First-principles data

CoAgSn4 (C2/c)
functional: DFT-r2SCAN
density of electronic states at εF: 0.46 per eV per atom

NiIr (C2/m)
functional: DFT-r2SCAN
density of electronic states at εF: 1.01 per eV per atom

Ti2Rh5Ir (Pbam)
functional: DFT-r2SCAN
density of electronic states at εF: 0.74 per eV per atom

TiTaMn4 (F-43m)
functional: DFT-r2SCAN
density of electronic states at εF: 0.88 per eV per atom

Ni2AuZn4 (I4/mmm)
functional: DFT-r2SCAN
density of electronic states at εF: 0.37 per eV per atom

Pd2InSn (Imma)
functional: DFT-r2SCAN
density of electronic states at εF: 0.28 per eV per atom

Ga2Nb3S6 (R32)
functional: r²SCAN+rVV10
density of electronic states at εF: 0.26 per eV per atom

Ti2PdZn3 (Fmmm)
functional: DFT-r2SCAN
density of electronic states at εF: 0.69 per eV per atom

Pd2CuGa (P4/mmm)
functional: DFT-r2SCAN
density of electronic states at εF: 0.18 per eV per atom

La2Ir3CuGe4 (P-4m2)
functional: DFT-r2SCAN
density of electronic states at εF: 0.51 per eV per atom

Nb2PtAl (P4/mmm)
functional: DFT-r2SCAN
density of electronic states at εF: 0.67 per eV per atom

BaRu3O9 (P21/m)
functional: DFT-r2SCAN
density of electronic states at εF: 0.36 per eV per atom

Zr5TiIr6 (C2/m)
functional: DFT-r2SCAN
density of electronic states at εF: 0.34 per eV per atom

ScZr2Zn (Cm)
functional: DFT-r2SCAN
density of electronic states at εF: 0.79 per eV per atom

La3In2Ga (P-3m1)
functional: DFT-r2SCAN
density of electronic states at εF: 0.44 per eV per atom

La6Ir3Te (P21/m)
functional: DFT-r2SCAN
density of electronic states at εF: 0.64 per eV per atom